| Crystal | Symmetry | System | Functional | Result |
|---|---|---|---|---|
| HfPtS<sub>3</sub>Te | P3m1, No. 156 | under uniaxial strain of +4.5% in the [0001] direction | MN15-L | 50th-percentile optical transition energy 3.264 eV |
| SrHfSe<sub>3</sub> | Amm2, No. 38 | at the lattice parameters of BaHfSe<sub>3</sub> | DFT-PBEsol | 50th-percentile optical transition energy 2.869 eV |
| SrPbZn2O2S2 | P3m1 | +2.4% uniaxial strain along [11-20], other dimensions held | r²SCAN+rVV10 | 50th-percentile optical transition energy 6.145 eV; E(ε) − E(0) 3.942 meV atom⁻¹; uniaxial stress (+ tensile, − compressive) 2.782 GPa |
| LaScAl<sub>2</sub>O<sub>6</sub> | P-3m1, No. 164 | - | DFT-PBEsol | 50th-percentile optical transition energy 8.723 eV |